Formula  Space group  Case  Theory  Remark  Result  expt.
HfSiC$_2$  R3m  +2.25% biaxial strain in the (0001) plane, indexed on the ordered cell  revPBE  -  calculated widest gap near the Fermi level 1.408 eV; calculated gap between filled and empty levels 1.408 eV  -
TaNbAsP  Imm2  (0 1 0) facet, 3.4 Å thick layer  DFT-PBE  -  mean distance to the nearest neighbour 2.460 Å; distance between the film's outermost nuclei 4.886 Å; shortest distance between two atoms 2.425 Å  -
TiSnS4  P2/m  -  PBE+D3(BJ)  -  formation energy -0.9 eV/atom  -
Ni2B  I4/mcm  -  DFT-PBE  -  density of states within about 0.4 eV of the Fermi level 0.617 states/eV per atom  -
PtPdGeSi  Pmc2$_1$  (0 1 0) facet, 12.3 Å thick layer  DFT-PBE  -  surface energy 1.6 J/m2  -
WSiC$_2$  R3m  (11$\bar{2}$0) facet, 4.6 Å thick layer  PET-OMat-S (machine-learned potential)  -  surface energy 2.0 J/m2  -
PdNiSi2  Pmn21  neutral Si-on-Pd antisite, 32-atom cell, from the pure elements  DFT-PBEsol  -  formation energy 2.6 eV  -
Ag$_4$Br$_3$Cl  Pm$\bar{3}$m  Zn$_{Ag}$ center (next to 6 Br), 1/16 substitution  DFT-r2SCAN  doubtful: it includes the strain energy of another functional's geometry  substitution energy 0.7 eV  -
BaAg2SnSe4  I222  (010) surface, 3.9 Å film  DFT-PBE  -  surface energy 0.2 J/m2  -
LiBeBO$_3$  P$\bar{1}$  (0 1 0) facet, 7.9 Å thick layer  DFT-PBE  -  calculated band gap 4.5 eV  -
CsLaSi4  C2221  (110) surface, 6.7 Å film  RPBE+D3+SOC  doubtful: it includes the strain energy of another functional's geometry  surface energy 0.2 J/m2  -
Sn$_4$S$_7$Se  P3m1  neutral Vac$_{S}$ center (site 3 of 7), 36-site supercell  r2SCAN+D3(BJ)  -  mean outward shift of the defect site's first shell of neighbours 0.067 Å; largest shift of a host atom 0.622 Å  -
Y$_2$CoGa$_8$  Cmmm  -  DFT (LDA)  -  density of states within about 0.4 eV of the Fermi level 0.323 states/eV per atom  -
gahnite (zinc aluminate)  -  -  DFT-PBEsol  -  density 4.587 g/cm³; mean distance to the nearest neighbour 1.923 Å; lattice constant a 8.098 Å; mean distance from Zn to its 4 nearest neighbours 1.949 Å  density = 4.55 g/cm³ (gahnite), a = 8.062 Å (spinel)
TlIn  R$\bar{3}$m  Cd$_{Tl}$ center, 1/16 substitution  PET-OMat-S (machine-learned potential)  -  substitution energy 0.0 eV  -
bulk Janus 3R-MoSSe  -  nanosheet, 1-layer  HSE06@PBE  -  calculated smallest direct gap 2.321 eV  -